Simulation summary

ordered Hg0.4Zn0.6Te (space group #119) | LDA | calculated minimum direct band gap 0.312 eV
CdAs2 (space group #92), (001) facet, d_slab = 10.3 Å | HISS | calculated minimum direct band gap 2.133 eV
Bi2SSe2 (space group #62) | HSE12 | calculated minimum direct band gap 1.893 eV
ordered PtS1.5Se0.5 (space group #12), isolated sheet, 2 layers thick | HSE06+D3 (remark: doubtful: two programs disagree under rev-vdW-DF2) | calculated minimum direct band gap 2.266 eV